At the AM05 level, hexagonal Pt₅Si in P-62m, No. 189 (remark: doubtful: it includes the strain energy of another functional's geometry) shows a formation energy per atom of -0.19 eV/atom.

In experiments on CsTaCl6 (phase not stated), the formation enthalpy is -1410 kJ/mol (single crystal, 298 K). At the PBEsol level, cubic CsTaCl₆ in F-43m, No. 216 shows a formation energy per atom of -1.65 eV/atom.

According to r2SCAN+rVV10, monoclinic Zr₂ReTe₆ in C2/m, No. 12 (remark: doubtful: it includes the strain energy of another functional's geometry) has a formation energy per atom of -0.60 eV/atom.

According to rMS-RPBEl, W4AuGeC2 in P-6m2 has a formation energy per atom of 0.20 eV/atom.

At the r2SCAN+SOC level, triclinic C₁₂H₄At₄Se₂S₄ in P-1, No. 2 (remark: doubtful: it includes the strain energy of another functional's geometry) shows a formation energy per atom of 0.32 eV/atom.

At the optPBE-vdW level, Zr3NbC2N2 in R-3m shows a formation energy per atom of -1.39 eV/atom.

According to r2SCAN, monoclinic HfTaSi₄C₆ in Cm, No. 8 has a formation energy per atom of -0.11 eV/atom.

According to HSE06, trigonal Ti₂Ni₄ZnAl in P-3m1, No. 164 has a formation energy per atom of -0.41 eV/atom.